First-principles data

orthorhombic TiSi2 (titanium disilicide) [Fddd], randomly placed Ru atoms on Ti sites, Ti-site fraction 9%, overall site fraction 2.9/100 | DFT-PBEsol | density of states at the Fermi level: 0.32 states/(eV atom)